Ti5NbC5 (C2/m) by r²SCAN => volume 11.3 Å³/atom